DFT results

We ran r²SCAN on an excess nitrogen atom in a-Ta₅₀C₂₅N₂₅ (lowest-energy site, averaged over cells) (remark: a most stable site has a host atom moved to another place, and a lower one may have been missed; a learned potential made the glass) and found that its first-neighbour distance of N is 2.04 angstrom and its number of nearest neighbours of N is 5.